At the r²SCAN ΔSCF on r²SCAN+rVV10 geometries level, a C atom (in C4H10AlO; bonded to 3 H and Al) of reacted AlMe2(OiPr) (split into C4H10AlO (on O) and CH3 (on Si)) on amorphous SiO₂ surface at a coverage of 4.1 OH per nm² (coverage 0.69 per nm²) (remark: not checked against measurements; one small patch, and a learned potential made the glass; the surface is metastable, as it has a lower form; other products may be lower) shows a C 1s BE shift from the gas-phase DMAI value for C with bonds to 3 H and Al of 0.00 eV, an initial-state part of the C 1s shift (relative to C bonded to 3 H and Al in gaseous AlMe2(OiPr)) of 0.72 eV and a final-state (screening) part of the C 1s shift (relative to C bonded to 3 H and Al in gaseous AlMe2(OiPr)) of -0.72 eV.
At the PBEsol ΔSCF on r²SCAN+rVV10 geometries level, a C atom (in C6H18N3Sn; bonded to 3 H and N; C-N 1.41 Å) of reacted Sn(NMe2)4 (split into C6H18N3Sn (on Ru) and C2H6N (on Ru)) on Ru(0001)-p(2×2)-O (θ = 1/4, hcp sites) (coverage 0.99 per nm²) (remark: not checked against measurements; other products may be lower) shows a vacuum-referenced C 1s binding-energy shift (using the adsorbate-free surface work function) relative to C bonded to 3 H and N in gaseous Sn(NMe2)4 of -0.65 eV.
At the r²SCAN ΔSCF on r²SCAN+rVV10 geometries level, a C atom (bonded to H and 2 C; one of 5 alike) of intact adsorbed aniline on hydroxyl-covered monoclinic HfO₂(1̄11) with OH densities of 2.3 nm⁻² (terminal) and 2.3 nm⁻² (bridging) (coverage 0.76 per nm²) (remark: not checked against measurements) shows a core-level C 1s binding-energy shift (relative to C bonded to H and 2 C in gaseous aniline, 1.39 and 1.40 Å from its heavy neighbours) of 0.00 eV, an initial-state part of the C 1s shift (relative to C bonded to H and 2 C in gaseous aniline, 1.39 and 1.40 Å from its heavy neighbours) of 1.01 eV and a final-state (screening) part of the C 1s shift (relative to C bonded to H and 2 C in gaseous aniline, 1.39 and 1.40 Å from its heavy neighbours) of -1.01 eV.
According to HSE06 ΔSCF on r²SCAN+rVV10 geometries, a C atom (in a molecule with no bond to the surface; bonded to H, O and 2 C) of intact adsorbed iPrOH on silicon (100) surface (2×1) whose dimers each carry one hydrogen atom and one OH group, with all the groups on the same side of the row (coverage 0.85 per nm²) (remark: not checked against measurements) has a core-level C 1s binding-energy shift (relative to C bonded to H, O and 2 C in gaseous iPrOH) of -1.30 eV.